DFT results

When a vacant Si site near the interface between a pseudomorphic Si0.75Ge0.25 layer and its Si(001) substrate (distance from interface 1 into the Si: 3.4 Å) is calculated with TASK (remark: one site in one model; the same calculation in HSE06 missed its lab check), the (-1/-2) charge transition level above the VBM of Si0.75Ge0.25 is 0.42 eV. When a Si vacancy near the interface of nitrided SiO2 on Si0.75Ge0.25(110) strained to Si (8.5 Å from interface 1 on the Si0.75Ge0.25 side, at a site with 3 Ge and 1 Si nearest neighbours) is calculated with TASK (remark: one site in one model; one charge is only metastable; the same calculation in HSE06 missed its lab check), the (+2/+1) charge transition level above the VBM of Si0.75Ge0.25 is -0.49 eV, the (+1/0) charge transition level above the VBM of Si0.75Ge0.25 is -0.28 eV and the (-2/-3) charge transition level above the VBM of Si0.75Ge0.25 is 1.04 eV. We ran TASK on interstitial O near the interface of HfO2/SiO2 on Si0.75Ge0.25(001) strained to Si (0.9 Å into the amorphous SiO2 from interface 1, the upper (001) face of Si0.75Ge0.25 against SiO2, bonded to 2 Si at charge 0, bonded to 2 Si at charge -2) (remark: one site in one model; one charge is only metastable; its rebonding leaves an atom further out short of a bond; the defect moves or rebonds away from this site; not converged with the cell's size; its depth differs with its charge; the same calculation in HSE06 missed its lab check) and found that its (0/-2) charge transition level above the VBM of Si0.75Ge0.25 is -0.68 eV and its (-1/-2) charge transition level above the VBM of Si0.75Ge0.25 is -1.86 eV.